Formula	Space group	System	Theory	Remark	Change in volume per atom [%]
trigonal YCoGa	P31m	Al dopant on a Ga site, 1 out of 9	r²SCAN	-	0.062
pyrite-type PdN2	Pa-3	Br dopant on a N site, 1 out of 32	r²SCAN	doubtful: the k-mesh, or the interpolation on it, may be too coarse	5.302